Simulation summary

r2SCAN+rVV10 gives the reaction B2H6(g) → BH3* + BH3(g) (dissociative adsorption) at the two atoms of one dimer (bare Ge and bare Ge) on otherwise H-covered Si(001)-2×1, with its top layer of Ge (2.36 nm² cell) a new B-Ge bond length in the product of 2.12 Å. HSE06 on r2SCAN+rVV10 geometries predicts that Sr-doped polar orthorhombic HfO2 (Pca2₁) with Sr on 3.12% of cation sites and charge-compensating vacancies on 1.56% of O sites ((111)-oriented film at +2% epitaxial strain, biaxial, one Hf31SrO63 special quasirandom structure, uniform switching in which polar layers become spacers and vice versa) (remark: another path to the same state is lower) has a computed energy band gap (at the transition state) of 5.43 eV. ωB97M(2)//PBE0-D3(BJ) predicts that the gas-phase reaction Y(NMe2)3 + NH3 → Y(NH2)(NMe2)2 + HNMe2 (remark: not checked against measurements; the saddle lies below the separated products; the reactants first form a complex; the barrier from the reactants' complex may be much higher) has a single-step enthalpy barrier at 298 K from separated reactants of -55.3 kJ mol⁻¹. transition-state theory on r2SCAN+rVV10 predicts that the reaction HfCl4 → HfCl3* + Cl* at a full inhibitor layer of pyrrole (bound by pyrrole → C4H4N* + ½ H2; 4.0 per nm²) on bare Cu(111) slab (1.48 nm² supercell, gas pressure 10 Pa) (remark: not checked against measurements; an unconfirmed saddle; the inhibitors move aside, over an unknown barrier; the product can fall back, so it assumes a further step that takes 1 s; with estimated vibrations) has a log10 of the net rate per site in s⁻¹ at 150 °C, for this reaction in the absence of competing ones of -0.3, a log10 of the net rate per site in s⁻¹ at 250 °C, for this reaction in the absence of competing ones of -1.8 and a log10 of the net rate per site in s⁻¹ at 350 °C, for this reaction in the absence of competing ones of -3.4. ωB97M-V//ωB97X-D3(BJ) gives gaseous Hf(NEtMe)3 (name: tris(ethylmethylamido)hafnium) (remark: not checked against measurements) a vertical ionization energy of 5.30 eV and an adiabatic ionization energy (rearranged cation) of 4.81 eV. DFT-PBEsol predicts that Os-Al divacancy in Os2Al3 in I4/mmm (remark: the same calculation in r2SCAN missed its lab check on diffusion in compounds; a lower path may exist; uses lower magnetic states in which it wasn't relaxed) has a migration barrier perpendicular to the c axis of 1.58 eV, an Ea for diffusion in the a–b plane, formation energy included, stoichiometric material at 300 °C of 4.95 eV, a migration energy Em (∥ c) of 3.80 eV and an activation energy for diffusion along c (formation + migration), stoichiometric crystal at 300 °C of 7.17 eV. r2SCAN+rVV10 predicts that wurtzite Al0.67Sc0.33N doped with Mg on 18.8% of cation sites and charge-compensated by vacancies on 6.25% of the N sites (zero external stress, random alloy modelled by one Al23Sc16Mg9N45 SQS) has an effective coordination number of aluminum of 3.8, an average length of bonds to Al of 1.895 Å, an effective coordination number of scandium of 4.1, an average length of bonds to Sc of 2.097 Å, an effective coordination number of magnesium of 3.4 and an average length of bonds to Mg of 2.060 Å. ωB97M-V//PBE0-D3(BJ) predicts that the gas-phase reaction SiH3CH2CHCH2 → CH2CCH2 + SiH4 (remark: not checked against measurements) has a ΔH_rxn at 298 K of 154.1 kJ mol⁻¹.